First-principles data

According to PBE, an In atom occupying a Hg lattice site (In_Hg) in wurtzite HgS (substituted fraction x = 1/18) has a substitution energy of -0.8 eV.
According to PBE+D3(BJ), an I atom occupying a Se lattice site (I_Se) (next to 3 W) in TaWS2Se2 (P3m1) (substituted fraction x = 1/8) has a substitution energy of 1.0 eV.
According to r2SCAN, Pt substituting for Ru in RuGe (Pm-3m) (1 in 16) (remark: doubtful) has a substitution energy of 0.5 eV.
According to PBEsol, Se substituting for C in TaWCN (Pmm2) (1 in 8) has a substitution energy of 3.7 eV.
At the PBE level, a Si atom occupying a Ga lattice site (Si_Ga) in ScInGaN3 (P3m1) (substituted fraction x = 1/4) (remark: doubtful: it includes the strain energy of another functional's geometry) shows a substitution energy of 0.4 eV.
According to SevenNet-0 (machine-learned potential), a C atom occupying a N lattice site (C_N) (site 3 of 8) in ordered Ge0.5Si2.5N4 (Pm) (substituted fraction x = 1/16) has a substitution energy of 3.2 eV.
At the r2SCAN level, a Te atom occupying a Sb lattice site (Te_Sb) in ordered InP0.5Sb0.5 (P3m1) (+0.5% biaxial strain in the (0001) plane, 1/9 doping) (remark: doubtful: it includes the strain energy of another functional's geometry) shows a substitution energy of 0.0 eV.
According to PBEsol, V substituting for Ti in Hf3TiN4 (Pm-3m) (1 in 4) has a substitution energy of 1.7 eV.
At the PBEsol level, a Sb atom occupying a P lattice site (Sb_P) (next to 2 Al and 2 In) in InGaAlP3 (Imm2) (substituted fraction x = 1/15) shows a substitution energy of 1.0 eV.
According to RPBE+D3, Se substituting for S in CdAl2S4 (I41/amd) (1 in 16) (remark: doubtful: it includes the strain energy of another functional's geometry) has a substitution energy of 0.6 eV.
According to PBEsol, a W atom occupying a Nb lattice site (W_Nb) in NbAs (I4_1md) (substituted fraction x = 1/18) has a substitution energy of 1.5 eV.
At the LDA level, Sb substituting for Se (site 1 of 3) in HfSnSSe3 (P3m1) (1 in 12) (remark: doubtful: it includes the strain energy of another functional's geometry) shows a substitution energy of 2.2 eV.
At the PBE+D3(BJ) level, an As atom occupying a Te lattice site (As_Te) (site 3 of 5) in ordered W0.5Mo0.5Se0.75Te1.25 (Pm) (substituted fraction x = 1/10) shows a substitution energy of 0.4 eV.
According to MACE-MPA-0+D3(BJ) (machine-learned potential), a Sb atom occupying a Ge lattice site (Sb_Ge) in chalcopyrite CaGeN2 (substituted fraction x = 1/8) has a substitution energy of 1.7 eV.
According to MACE-MPA-0 (machine-learned potential), a Ti atom occupying a Ta lattice site (Ti_Ta) in ordered Ta0.5Nb0.5N (Cmc2_1) (substituted fraction x = 1/8) has a substitution energy of -0.7 eV.
According to PET-OMAD-S (machine-learned potential), a Zr atom occupying a Ti lattice site (Zr_Ti) (8-fold site) in Ti5Si3C (P6_3/mcm) (substituted fraction x = 1/20) has a substitution energy of 0.6 eV.
At the optB88-vdW level, a Se atom occupying a S lattice site (Se_S) (site 1 of 2) in Sc2S3 (C2/m) (substituted fraction x = 1/18) (remark: doubtful: it includes the strain energy of another functional's geometry) shows a substitution energy of 0.8 eV.
According to PBE, a Mo atom occupying a Nb lattice site (Mo_Nb) in ordered Ta0.5Nb0.5As0.5P0.5 (Pc) (substituted fraction x = 1/8) has a substitution energy of 1.0 eV.
At the MACE-MPA-0 (machine-learned potential) level, a Zr atom occupying a Sc lattice site (Zr_Sc) (site 2 of 2) in ordered ScAuSn0.5Ge0.5 (P-4m2) (substituted fraction x = 1/8) shows a substitution energy of 0.8 eV.
At the r2SCAN level, Sn substituting for Al (site 2 of 2) in InGa2Al5N8 (P-42m) (1 in 10) (remark: doubtful: it includes the strain energy of another functional's geometry) shows a substitution energy of 5.6 eV.
At the r2SCAN level, Ag substituting for Pt in YPtBi (F-43m) (1 in 8) (remark: doubtful) shows a substitution energy of 2.2 eV.
At the PET-OMat-S+D3(BJ) (machine-learned potential) level, a Sb atom occupying a Ti lattice site (Sb_Ti) in TiSn2S6 (P-3m1) (substituted fraction x = 1/4) shows a substitution energy of 3.0 eV.
According to PBE, a Te atom occupying an I lattice site (Te_I) in wurtzite CuI (substituted fraction x = 1/18) has a substitution energy of 0.5 eV.
According to PBEsol, an O atom occupying a C lattice site (O_C) in Ti3C2Si MAX phase (substituted fraction x = 1/16) has a substitution energy of -3.6 eV.